Calculated properties

Within optB86b-vdW on r2SCAN geometries, substitutional cadmium on the silicon site in RhSi in Pnma (rich limits set by the pure elements or spontaneous vacancies, ignoring other compounds) (remark: not checked against measurements) is found to have a heat of solution of bulk cadmium at the Rh-rich limit of 0.99 eV and a heat of solution of bulk cadmium at the Si-rich limit of 2.56 eV. Within r2SCAN, substitutional zinc on the nitrogen site in Ta4N5 in I4/m (the lowest of the inequivalent sites, rich limits set by the pure elements or spontaneous vacancies, ignoring other compounds) (remark: not checked against measurements) is found to have a heat of solution of bulk zinc at the Ta-rich limit of 1.95 eV and a heat of solution of bulk zinc at the N-rich limit of 3.52 eV. interstitial Co in amorphous MgSiO3 (charge +2, Fermi level at mid-gap, mean over cells' lowest sites) was studied in PBEsol on r2SCAN geometries (remark: not checked against measurements; a learned potential made the glass; the glass settled further in some cells), where its solution energy referenced to bulk Co equals 2.62 eV and its solution energy relative to a free Co atom equals -3.20 eV. Within PBEsol on rescaled r2SCAN geometries, a chlorine interstitial defect in HfC in Fm-3m (most stable site, Cl taken from Cl2 gas) (remark: not checked against measurements) is found to have a heat of solution without zero-point correction of 4.24 eV and an energy of dissolution (r2SCAN ZPVE included) of 4.28 eV. Substitutional bismuth on the titanium site in TiSi in Pnma was studied in RPBE on r2SCAN geometries (remark: not checked against measurements), where its dissolution energy of Bi with elemental bulk Bi and Ti as reference states equals 5.47 eV. One Ne atom in glassy Y2Si2O7 (at one cell's lowest site, centred 2.5 Å from the nearest atom of the undisturbed glass, closest contact Ne to O 2.56 Å) was studied in rev-vdW-DF2 on r2SCAN+rVV10 geometries (remark: not checked against measurements; a learned potential made the glass), where its solution energy E_sol (gas-phase reference, negative = bound) equals 0.19 eV. A sodium interstitial defect in Mo2C in Pbcn was studied in r2SCAN (remark: not checked against measurements), where its solution energy of Na relative to bulk Na equals 6.44 eV. Substitutional potassium on the silicon site in NbSi2 in P6222 (rich limits set by the pure elements or spontaneous vacancies, ignoring other compounds) was studied in r2SCAN (remark: not checked against measurements), where its heat of solution of bulk potassium at the Nb-rich limit equals 5.54 eV and its heat of solution of bulk potassium at the Si-rich limit equals 6.34 eV. Ir on Zr's site in ZrC in Fm-3m was studied in RPBE on r2SCAN geometries (remark: not checked against measurements), where its dissolution energy of Ir with elemental bulk Ir and Zr as reference states equals 4.37 eV. K on Ni's site in NiSi2 in Fm-3m was studied in optB86b-vdW on r2SCAN geometries (remark: not checked against measurements), where its dissolution energy of K with elemental bulk K and Ni as reference states equals 7.64 eV. interstitial Rh in amorphous Si2N2O (charge +2, Fermi level at mid-gap, mean over cells' lowest sites) was studied in r2SCAN+rVV10 on r2SCAN geometries (remark: not checked against measurements; a learned potential made the glass; the guest binds to a flaw of the glass in some cells), where its solution energy referenced to bulk Rh equals 4.76 eV and its solution energy relative to a free Rh atom equals -1.03 eV. Within PBEsol on r2SCAN geometries, substitutional yttrium in Hf in P63/mmc (remark: not checked against measurements) is found to have a solution energy of Y relative to bulk Y of 0.40 eV. Pt on Nb's site in Nb2N in P-31m was studied in RPBE on r2SCAN geometries (remark: not checked against measurements), where its dissolution energy of Pt with elemental bulk Pt and Nb as reference states equals 2.26 eV. One Ne atom in glassy Al2SiO5 (at one cell's lowest site, centred 2.59 Å from the nearest atom of the undisturbed glass, closest contact Ne to O 2.64 Å) was studied in r2SCAN+rVV10 (remark: not checked against measurements; a learned potential made the glass), where its solution energy E_sol (gas-phase reference, negative = bound) equals -0.06 eV and its zero-point correction to the dissolution energy equals 0.02 eV. Within PBEsol on r2SCAN geometries, substitutional titanium on the ruthenium site in RuSi in Pm-3m (remark: not checked against measurements) is found to have a dissolution energy of Ti with elemental bulk Ti and Ru as reference states of 1.23 eV. Within r2SCAN, Mo on Os's site in OsAl in Pm-3m (remark: not checked against measurements) is found to have a dissolution energy of Mo with elemental bulk Mo and Os as reference states of 0.89 eV. A silicon interstitial defect in TaB2 in P6/mmm was studied in PBEsol on r2SCAN geometries (remark: not checked against measurements; it pushes an atom of B off its site), where its solution energy of Si relative to bulk Si equals 7.95 eV. Substitutional copper on the silicon site in Mo3Si in Pm-3n (rich limits set by the pure elements or spontaneous vacancies, ignoring other compounds) was studied in r2SCAN (remark: not checked against measurements), where its heat of solution of bulk copper at the Mo-rich limit equals 0.17 eV and its heat of solution of bulk copper at the Si-rich limit equals 1.50 eV. One triplet O2 molecule in amorphous SnO2 (at one cell's lowest site, centred 1.83 Å from the nearest atom of the undisturbed glass, closest contact O to O 2.38 Å) was studied in rev-vdW-DF2 on r2SCAN+rVV10 geometries (remark: not checked against measurements; a learned potential made the glass; the search can miss sites where the gas takes an electron or reacts), where its solution energy E_sol (gas-phase reference, negative = bound) equals 1.82 eV. Within RPBE on r2SCAN geometries, substitutional beryllium on the ruthenium site in RuTi in Pm-3m (remark: not checked against measurements) is found to have a dissolution energy of Be with elemental bulk Be and Ru as reference states of 1.40 eV. Within PBEsol on r2SCAN geometries, an extra Zn atom in amorphous W4N (relaxed from the largest voids, mean over sites) (remark: not checked against measurements; a learned potential made the glass) is found to have a solution energy referenced to bulk Zn of 0.78 eV. Within PBEsol on rescaled r2SCAN geometries, O trapped at a vacancy of Si in TaSi2 in P6222 (O next to 1 Si, including the vacancy's formation, O taken from H2O with release of H2, removed Si referred to the pure element) (remark: not checked against measurements) is found to have a heat of solution without zero-point correction of 3.13 eV and an energy of dissolution (r2SCAN ZPVE included) of 2.91 eV. Within r2SCAN, an added iridium atom in densified amorphous SiO2 (charge +1, Fermi level at mid-gap, mean over cells' lowest sites) (remark: not checked against measurements; the glass is a bond-switching model) is found to have a solution energy referenced to bulk Ir of 5.65 eV and a solution energy relative to a free Ir atom of -1.46 eV. Within r2SCAN+rVV10 on r2SCAN geometries, yttrium interstitial in amorphous SiBCN with 8% hydrogen (charge +3, Fermi level at mid-gap, mean over cells' lowest sites) (remark: not checked against measurements; the glass is a bond-switching model; the guest binds to a flaw of the glass in some cells; the glass settled further in some cells) is found to have a solution energy referenced to bulk Y of -1.35 eV and a solution energy relative to a free Y atom of -5.68 eV. interstitial Ti in amorphous La2O3 (charge +4, Fermi level at mid-gap, mean over cells' lowest sites) was studied in PBEsol on r2SCAN geometries (remark: not checked against measurements; a learned potential made the glass; the glass settled further in some cells; this method may prefer other sites), where its solution energy referenced to bulk Ti equals -5.33 eV and its solution energy relative to a free Ti atom equals -11.15 eV. Within r2SCAN+rVV10 on r2SCAN geometries, an extra Ir atom in amorphous TiSi2O6 (charge 0, mean over cells' lowest sites) (remark: not checked against measurements; a learned potential made the glass; the glass settled further in some cells) is found to have a solution energy referenced to bulk Ir of 3.45 eV and a solution energy relative to a free Ir atom of -4.13 eV. Within PBEsol on rescaled r2SCAN geometries, an iodine interstitial defect in Al in Fm-3m (most stable site, I takes a site of Al and pushes that atom out, I next to 13 Al, host Al displaced off the lattice sites, I taken from HI with release of H2) (remark: not checked against measurements; the small cell strains the interstitial, raising its energy) is found to have a heat of solution without zero-point correction of 5.30 eV and an energy of dissolution (r2SCAN ZPVE included) of 5.31 eV. Substitutional gallium on the silicon site in TiSi2 in Cmcm (the lowest of the inequivalent sites, rich limits set by the pure elements or spontaneous vacancies, ignoring other compounds) was studied in RPBE on r2SCAN geometries (remark: not checked against measurements), where its heat of solution of bulk gallium at the Ti-rich limit equals -0.62 eV and its heat of solution of bulk gallium at the Si-rich limit equals 0.07 eV. A molybdenum interstitial defect in IrO2 in P42/mnm was studied in r2SCAN (remark: not checked against measurements), where its solution energy of Mo relative to bulk Mo equals 2.06 eV. Br bound to the Al vacancy in Ru2Al3 in I4/mmm (the lowest of the inequivalent Al sites, Br next to 5 Ru and 5 Al, including the vacancy's formation, Br taken from Br2 gas, removed Al referred to the pure element) was studied in r2SCAN+rVV10 on rescaled r2SCAN geometries (remark: not checked against measurements), where its heat of solution without zero-point correction equals 3.30 eV and its energy of dissolution (r2SCAN ZPVE included) equals 3.33 eV. an extra Bi atom in hydrogenated amorphous silicon nitride (SiN:H) with 20% H (charge 0, mean over cells' lowest sites) was studied in HSE06 on r2SCAN geometries (remark: not checked against measurements; the glass is a bond-switching model), where its solution energy relative to a free Bi atom equals -0.07 eV. Within RPBE on r2SCAN geometries, substitutional gold on the nitrogen site in Ti2CN in I41/amd (an ordered alloy) (remark: not checked against measurements) is found to have a solution energy of Au relative to bulk Au and N2 of 6.55 eV.